Computed values

With DFT-r2SCAN, we obtain for Sc3ZrCu2 [P4/mmm, #123] (+2.4% biaxial strain in the (001) plane, other dimensions held) a lowest zone-center optical phonon frequency (negative if imaginary) of 89.43 1/cm.
With Stillinger-Weber (force field), we obtain for HgZn3STe3 [R3m] a lowest zone-center optical phonon frequency (negative if imaginary) of 35.21 1/cm.
With SevenNet-l3i5+D3(BJ) (machine-learned potential), we obtain for α-MgCl2 [R-3m] (+3.6% shear strain between [1-100] and [11-20]) a lowest zone-center optical phonon frequency (negative if imaginary) of 150.2 1/cm.
With DFT-PBEsol, we obtain for SrLa2S2F4 [I4/mmm] (-0.5% biaxial strain in the (001) plane) a lowest zone-center optical phonon frequency (negative if imaginary) of 72.77 1/cm.